Calculated properties

[ωB97X-D3(BJ)] gaseous FeOBr2⁻, sextet, anion of: dibromooxoiron: R_Fe–O = 1.668 Å, Fe–Br distance (center to ligand) = 2.410 Å, Br–Fe–Br angle = 115 °, θ_Br-Fe-O = 123 °